{"compound": "O vacancy in a stack of monoclinic ZrO2(010) sandwiched between TiN(001) electrodes", "system": "in monoclinic ZrO2, 9.9 Å from the outermost electrode layer at interface 2, site with 3 Zr nearest neighbours, areal density 9.2×10¹³ cm⁻²", "method": "DFT (r2SCAN)", "remark": "one site in one model", "charge state at the electrode's Fermi level [e]": 0.00, "number of Bader electrons that the electrode gains from the defect": 0.00, "shortest distance across the vacancy, Zr-Zr [Å]": 3.39}